Calculated properties

DFT-r2SCAN gives Cd7ZnSeTe7 (R3m) (+1% biaxial strain in the (0001) plane) a strain normal to the (0001) plane of -0.783 %.